Calculated properties

r2SCAN+rVV10 run on suspended 5-cation-layer-thick membrane cut parallel to the (110) plane of polar orthorhombic HfO₂ (Pmn2_1), indexed on a 3.4 × 5.1 × 3.8 Å cell, with 2 × (O replaced by 2 F) on each face per 47 Å² cell (remark: not checked against measurements) finished: tensile (+) or compressive (−) surface stress along the cell's 7.23 Å axis = 1.54 N/m, diagonal component of the surface stress tensor perpendicular to the 7.23 Å lattice vector (tension taken as positive) = 2.08 N/m, surface shear stress magnitude along the 7.23 Å cell vector = 0.53 N/m